DFT results

At the r²SCAN+rVV10 level, CrTe3 in P21/c shows an in-plane conduction-band effective mass of 0.57 m₀, a me* (DOS) of 2.0 m₀, an effective conduction band density of states (300 K) of 7.3e+19 per cm³, an energy of the next same-spin conduction band above the lowest conduction band of 0.00 eV, a hole effective mass of 0.98 m₀ and a hole eff. mass (in-plane) of 1.1 m₀.
According to HSE06, Fr3LuF6 in I4/m has a calculated lowest direct bandgap of 7.32 eV, a bandgap calculated with spin–orbit coupling (SOC) of 6.93 eV and a calculated direct band gap with SOC of 7.00 eV.
At the r²SCAN+rVV10 level, Ba5Sn2Bi5 in C2/m, No. 12 shows a closest Sn–Bi contact distance of 2.92 angstrom, a distance between nearest bismuth atoms of 3.28 angstrom, a closest Ba–Sn contact distance of 3.45 angstrom and a closest Ba–Bi contact distance of 3.51 angstrom.
At the r2SCAN level, BaIn2Sn4 in Cmmm shows an EFG tensor eigenvalue Vzz for Ba of 5.38 ×10²¹ V/m², a (Vxx − Vyy)/Vzz at the Ba site of 0.28, a modulus of the barium nuclear quadrupole coupling e²Qq/h of 30.7 MHz, a Ba NQR frequency ν_NQR (highest line) of 15.6 MHz, an EFG tensor eigenvalue Vzz for In of 5.72 ×10²¹ V/m² and a (Vxx − Vyy)/Vzz at the In site of 0.20.
According to r²SCAN+rVV10 shifted to the HSE06 gap, LiInI4 in P21/c, No. 14 has a static index of refraction (electronic only) of 2.09, a high-frequency dielectric constant ε∞ of 4.35, an optical constant n at 589 nm of 2.19, a long-wavelength refractive-index anisotropy of 0.084, a 589 nm birefringence of 0.102 and an Abbe number Vd of 13.
At the r2SCAN level, ScRhCuAu in Pmmm shows an average Sc Bader charge of 1.63 e, an average Rh Bader charge of -0.71 e, an average Cu Bader charge of -0.01 e and an average Au Bader charge of -0.91 e.
According to r2SCAN, Cr5Rh6Cu in Immm, No. 71 has an electron occupation of the 3d subshell per chromium atom of 4.9, a chromium 3d band centre (filled states only, Fermi level at zero) of -2.01 eV, an electron occupation of the 4d subshell per rhodium atom of 8.3, a rhodium 4d band centre (filled states only, Fermi level at zero) of -2.82 eV, an electron occupation of the 3d subshell per copper atom of 9.7 and a copper 3d band centre (filled states only, Fermi level at zero) of -2.99 eV.
At the HSE06 level, BaAgB9O15 in R3c, No. 161 shows a calculated band gap Eg of 5.8 eV.
At the r2SCAN level, LaMg3In2 in Immm shows a CIELAB lightness of 85, a CIE a* of -3, a b* of 4 and a C*ab of 5.
According to r2SCAN, LaY5Al4 in P4/mmm, No. 123 has an imaginary part of the dielectric constant due to interband transitions at 3 eV of 14 and an imaginary part of the dielectric constant due to interband transitions at 5 eV of 4.0.
According to r²SCAN+U, Mg30AlVO32 in P4/mmm, No. 123 has a closest Al–O contact distance of 1.98 angstrom, a closest Mg–O contact distance of 2.06 angstrom and a closest V–O contact distance of 2.15 angstrom.
At the r2SCAN level, Sm3NS3 in Pnma, No. 62 shows an electron occupation of the 5d subshell per samarium atom of 1.7, an occupied Sm 5d band center relative to the valence band maximum of -2.74 eV, an electron occupation of the 2p subshell per nitrogen atom of 4.0, an occupied N 2p band center relative to the valence band maximum of -1.11 eV, an electron occupation of the 3p subshell per sulfur atom of 4.8 and an occupied S 3p band center relative to the valence band maximum of -2.16 eV.
At the r2SCAN level, Ca2Pt4Al3Ge in P-4m2, No. 115 shows an EFG tensor eigenvalue Vzz for Ca of 1.23 ×10²¹ V/m², a (Vxx − Vyy)/Vzz at the Ca site of 0.50, a modulus of the calcium nuclear quadrupole coupling e²Qq/h of 1.22 MHz, a Ca NQR frequency ν_NQR (highest line) of 0.254 MHz, an EFG tensor eigenvalue Vzz for Ge of -2.16 ×10²¹ V/m² and a (Vxx − Vyy)/Vzz at the Ge site of 0.00.
According to r2SCAN, Ti4ZnGa11 in P4mm has a (ρλ)_max (worst transport axis) of 50.2 ×10⁻¹⁶ Ω m².
At the r2SCAN level, CuAu5Ga2 in Pbam, No. 55 shows a modulus of the gallium nuclear quadrupole coupling e²Qq/h of 36.0 MHz and a Ga NQR frequency ν_NQR (highest line) of 18.3 MHz.
According to r2SCAN, BaPa4O10 in I4/mmm, No. 139 has an average Ba Bader charge of 1.54 e, an average Pa Bader charge of 2.85 e and an average O Bader charge of -1.29 e.
At the r2SCAN level, CaMgGe2 in Pnma, No. 62 shows an average volume per atom of 22 Å³/atom.
At the r²SCAN+U level, RbNp(AsO4)2 in R-3, No. 148 shows an average volume per atom of 17 Å³/atom.
According to r2SCAN, CoSnGe in F-43m, No. 216 has a 11 component of the elastic stiffness tensor in Voigt notation of 181 GPa, a 12 component of the elastic stiffness tensor in Voigt notation of 89.9 GPa and a 44 component of the elastic stiffness tensor in Voigt notation of 29.9 GPa.
According to r2SCAN, Dy2Ti2O5Se2 in I4/mmm, No. 139 has an electron effective mass of 0.92 m₀.
According to r2SCAN, LaPtSi2 in Cmcm, No. 63 has a CIELAB lightness of 75, a CIE a* of 0.00, a b* of 4 and a C*ab of 4.
At the r2SCAN level, CaPt4Si12 in Im-3, No. 204 shows a DOS at EF with SOC of 0.45 per eV per atom and a SOC-corrected cohesive energy of 4.98 eV/atom.
At the r²SCAN shifted to the HSE06 gap level, RbNaNpO4 in I4mm shows an E_onset (direct absorption, α = 1/μm) of 4.57 eV, a calculated absorption onset energy minus bandgap of 0.93 eV, an E_onset (direct absorption, α = 10/μm) of 4.77 eV, a direct-transition absorption coefficient α(589 nm) of 0.00 per μm and a maximum theoretical PV efficiency for a 0.5-micrometer-thick absorber (direct absorption only) of 0.0 %.
At the r2SCAN level, LuAgSi in P-62m, No. 189 (remark: metallic, and in good metals electrons carry most of the heat) shows an electronic thermal conductivity κe at 300 K estimated using the Wiedemann-Franz law of 11 W m⁻¹ K⁻¹, a Pugh's ductility index (B/G) of 1.56, a P-wave velocity VP of 4.56 km s⁻¹, a shear-wave speed cs of 2.68 km s⁻¹, a mean sound velocity vm of 2.97 km s⁻¹, a ΘD of 332 K and a minimum phonon thermal conductivity of 0.78 W m⁻¹ K⁻¹.
At the r2SCAN level, Y3CoGa3Ge2 in P-62m, No. 189 shows an EFG tensor eigenvalue Vzz for Ga of -9.07 ×10²¹ V/m², a (Vxx − Vyy)/Vzz at the Ga site of 0.01, a modulus of the gallium nuclear quadrupole coupling e²Qq/h of 37.5 MHz, a Ga NQR frequency ν_NQR (highest line) of 18.8 MHz, an EFG tensor eigenvalue Vzz for Ge of -11.8 ×10²¹ V/m² and a (Vxx − Vyy)/Vzz at the Ge site of 0.00.
At the r²SCAN+rVV10 level, Ni2PdSe6 in C2/m, No. 12 shows a shear modulus G of 27.4 GPa, a Young's modulus E of 71.6 GPa, a Poisson ratio (ν) of 0.31, a density of 6.89 g/cm³, a B of 50.9 GPa and a Ranganathan–Ostoja-Starzewski anisotropy index of 3.6.
According to r2SCAN, SrPd2As2 in P4/mmm, No. 123 has an EFG tensor eigenvalue Vzz for Sr of -1.73 ×10²¹ V/m², a (Vxx − Vyy)/Vzz at the Sr site of 0.00, a modulus of the strontium nuclear quadrupole coupling e²Qq/h of 12.8 MHz, a Sr NQR frequency ν_NQR (highest line) of 2.13 MHz, an EFG tensor eigenvalue Vzz for As of 16.5 ×10²¹ V/m² and a (Vxx − Vyy)/Vzz at the As site of 0.00.
According to HSE06, Hg3GeSe2F6 in P-3m1, No. 164 has a calculated lowest direct bandgap of 4.13 eV, a bandgap calculated with spin–orbit coupling (SOC) of 3.79 eV and a calculated direct band gap with SOC of 4.15 eV.
At the r2SCAN level, HfPN3 in C2/c, No. 15 shows a hole effective mass at 17 degrees from the crystallographic c direction of 0.74 m₀, a hole effective mass along [010] of 1.7 m₀ and a hole eff. mass (17° from bc-plane normal) of 4.5 m₀.
According to r2SCAN, Na2PbNpS4 in P2/m, No. 10 has an electron occupation of the 3p subshell per sulfur atom of 4.7 and an occupied S 3p band center relative to the valence band maximum of -2.29 eV.
According to r2SCAN, La5Ag in P4/mmm has an imaginary part of the dielectric constant due to interband transitions at 3 eV of 8.6 and an imaginary part of the dielectric constant due to interband transitions at 5 eV of 3.4.
At the r2SCAN level, Mg2TiPt9 in P4/mmm, No. 123 shows a Drude plasma energy ħΩ_p of 4.78 eV, an rms electron group velocity at EF of 4.15 ×10⁵ m/s, an interconnect figure of merit ρλ of 9.74 ×10⁻¹⁶ Ω m², a ħω_p,min of 4.26 eV, a maximum plasma energy ħω_p of 5.02 eV and a ρ0λ along the best axis of 8.84 ×10⁻¹⁶ Ω m².